Simulation summary

| crystal | system | functional | remark | result |
|---|---|---|---|---|
| GeH(GeH3)(OH)-GeH3/H2O etch reaction (germanium cluster model, Ge-Ge bond breaking, NH3-assisted, aqueous) | with 3 extra explicit water molecules and 1 M etchant, via an associative route | ωB97M-V/C-PCM//B3LYP-D4 | this method missed its lab check; the change with temperature is unreliable; ωB97M-V's barriers for Ge and SiGe are far above those from measured etch rates | log10 of the pseudo-first-order Eyring rate constant per bond in s⁻¹ at 80 °C and 1 mol/L etchant -5.9 |
| the aqueous oxidation of the Ge-Si bond of GeH(SiH3)2-SiH3 (a cluster model of SiGe) by H2O2 with HCl | 3 further explicit waters, etchant at 1 mol/L, its parts already together, one-step oxidation | r²SCAN-D4/SMD//B3LYP-D4 | this method missed its lab check; the change with temperature is unreliable; another saddle is lower in this method; ωB97M-V's barriers for Ge and SiGe are far above those from measured etch rates | log10(k_Eyring/s⁻¹) per bond at 80 °C with 1 mol/L pre-associated etchant -2.5 |
| aqueous-phase Si–Br scission of SiH3-Br by the HF2⁻ ion | with 3 extra explicit water molecules and 1 M etchant, via an associative route | DLPNO-CCSD(T)/CBS//B3LYP-D4 plus ωB97M-V/SMD solvation | this method missed its lab check; the change with temperature is unreliable; rough, as its top isn't a saddle | log10 of the pseudo-first-order Eyring rate constant per bond in s⁻¹ at 80 °C and 1 mol/L etchant 8.2 |
| the aqueous cleavage of the Si-O bond of Si(OSiH3)F2-OSiH3 (a cluster model of SiO2) by HF2⁻ | 4 further explicit waters, etchant at 1 mol/L, associative path | LC-ωPBE-D3(BJ)/SMD//B3LYP-D4 | this method missed its lab check; the change with temperature is unreliable; rough, as its top isn't a saddle | log10 of the pseudo-first-order Eyring rate constant per bond in s⁻¹ at 80 °C and 1 mol/L etchant 6.5 |
| aqueous cleavage of the Sn-O bond of Sn(OH)3-OIn(OH)2(H2O) (a cluster model of an oxide of In, Ga, Zn or Sn, such as IGZO or ITO) by F⁻ | 3 additional explicit H₂O, etchant at 1 mol L⁻¹, path starting with binding of the new group at the metal center | r²SCAN-D4/SMD//B3LYP-D4 | this method missed its lab check; the change with temperature is unreliable; the metal has fewer neighbors than in many solids, so may react far more easily than its film; the metal may hold too few waters; ωB97M-V's barriers on metals are below measured ones; forms with a further bridge, which can be much lower, were left out | log10 of the pseudo-first-order Eyring rate constant per bond in s⁻¹ at 80 °C and 1 mol/L etchant 4.5 |
| oxidative attack of H2O2 on the Si–Si bond of Si(SiH3)(OH)2–SiH3 (a cluster representing silicon) in water | cluster-continuum, 1 added explicit waters, etchant at 1 M, stepwise oxidative path | LC-ωPBE-D3(BJ)/SMD//B3LYP-D4 | this method missed its lab check; the change with temperature is unreliable | log10 of the pseudo-first-order Eyring rate constant per bond in s⁻¹ at 80 °C and 1 mol/L etchant -5.4 |
| aqueous cleavage of the Si-O bond of Si(C(CH3)3)(CH3)2-OSiH3 (a cluster model of a silylated oxide or low-k film) by water (helped by H3PO4) | 3 more waters included explicitly, 1 mol dm⁻³ etchant, proceeds directly with no adduct | LC-ωPBE-D3(BJ)/SMD//B3LYP-D4 | this method missed its lab check; the change with temperature is unreliable | log10 of the pseudo-first-order Eyring rate constant per bond in s⁻¹ at 80 °C and 1 mol/L etchant -7.2; log10 of the pseudo-first-order Eyring rate constant per bond in s⁻¹ at 160 °C and 1 mol/L etchant -5.4 |
| H3PO4-induced Si–N bond scission at the Si(NH2)2-NH unit of the silicon nitride model ring Si(NH2)2NH(SiH2NH)3 in water | with 3 extra explicit water molecules and 1 M etchant, via an associative route | ωB97M-V/C-PCM//B3LYP-D4 | this method missed its lab check; the change with temperature is unreliable; ωB97M-V's Si-N barriers are far below those from measured etch rates | log10 of the pseudo-first-order Eyring rate constant per bond in s⁻¹ at 80 °C and 1 mol/L etchant 6.5; log10 of the pseudo-first-order Eyring rate constant per bond in s⁻¹ at 160 °C and 1 mol/L etchant 5.7 |
| the aqueous cleavage of the Si-Si bond of SiH2(OH)-SiH3 (a cluster model of silicon) by OH⁻ with N(CH3)4⁺ | 3 further explicit waters, etchant at 1 mol/L, its parts already together, associative path | PBE0-D3(BJ)/SMD//B3LYP-D4 | this method missed its lab check; the change with temperature is unreliable | log10(k_Eyring/s⁻¹) per bond at 80 °C with 1 mol/L pre-associated etchant 4.0 |
| H3PO4-mediated Ga–P bond scission in the GaP model cluster Ga(OH)2(H2O)-PH2 in water | 4 additional explicit H₂O, etchant at 1 mol L⁻¹, path starting with binding of the new group at the metal center | ωB97M-V/C-PCM//B3LYP-D4 | this method missed its lab check; the change with temperature is unreliable; the metal has fewer neighbors than in many solids, so may react far more easily than its film; the metal may hold too few waters; ωB97M-V's barriers on metals are below measured ones | log10 of the pseudo-first-order Eyring rate constant per bond in s⁻¹ at 80 °C and 1 mol/L etchant 2.5; log10 of the pseudo-first-order Eyring rate constant per bond in s⁻¹ at 160 °C and 1 mol/L etchant 4.4 |
| Ti-O bond scission of Ti(OSiH3)2(OH)-OSiH3 by water in aqueous solution, as a cluster model of Ti silicate | hydrolyzed in pure water, 3 more waters included explicitly | LC-ωPBE-D3(BJ)/SMD//B3LYP-D4 | this method missed its lab check; the change with temperature is unreliable; the metal has fewer neighbors than in many solids, so may react far more easily than its film; the metal may hold too few waters; ωB97M-V's barriers on metals are below measured ones; forms with a further bridge, which can be much lower, were left out | log10(k_Eyring/s⁻¹) per bond at 80 °C in pure water 3.5; log10(k_Eyring/s⁻¹) per bond at 160 °C in pure water 3.4 |
| Ge–N bond cleavage in GeF3-NHGe(OH)3 (a cluster model of an oxidized germanium nitride surface) by HF2⁻ in aqueous solution | with 3 extra explicit water molecules and 1 M etchant, via an associative route | ωB97M-V/C-PCM//B3LYP-D4 | this method missed its lab check; the change with temperature is unreliable | log10 of the pseudo-first-order Eyring rate constant per bond in s⁻¹ at 80 °C and 1 mol/L etchant 7.0 |